First-principles data

[DFT (r2SCAN)] interstitial B at the metastable form of the coincidence interface of RuAl(110) with O-terminated α-quartz SiO2(0001), preferred site, area per solute 1.26 nm², surface cell ratio 10:6, relative rotation 0°, residual SiO2 strain 1.1% / -1% (remark: an idealized interface, with no sites tried inside the SiO2; the partner has distorted; the clean interface may be only metastable; may not be fully relaxed; the host has moments that may be an artifact; the interface was relaxed in a higher electronic state): shortest B-Ru distance from the solute = 2.00 angstrom, shortest B-Al distance from the solute = 2.25 angstrom, Bader charge of the boron solute = -0.17 e, Voronoi volume of the B solute = 15.4 Å^3
[DFT (r2SCAN)] B-doped (11-23)[1-100] symmetric tilt GB in hcp Ru, site of lowest segregation energy, one solute atom per 0.83 nm²: shortest B-Ru distance from the solute = 2.14 angstrom, Bader charge of the boron solute = -0.17 e, Voronoi volume of the B solute = 9.4 Å^3
[DFT (r2SCAN)] interstitial B at the Σ3 (111)[1-10] symmetric tilt grain boundary in CsCl-type RuAl, most stable site, one solute atom per 0.62 nm²: shortest B-Ru distance from the solute = 2.00 angstrom, shortest B-Al distance from the solute = 2.21 angstrom, Bader charge of the boron solute = -0.52 e, Voronoi volume of the B solute = 10.0 Å^3
[DFT (r2SCAN)] interfacial B at coincident Ru(0001)/TaN(0001) (WC type, Ta-terminated), preferred site, area per solute 1.01 nm², surface cell ratio 16:13, relative rotation 13.9°, residual TaN strain 2.2% / 2.2% (remark: an idealized interface, with no sites tried inside the TaN): shortest B-Ru distance from the solute = 2.03 angstrom, shortest B-Ta distance from the solute = 2.26 angstrom, Bader charge of the boron solute = -0.71 e, Voronoi volume of the B solute = 10.4 Å^3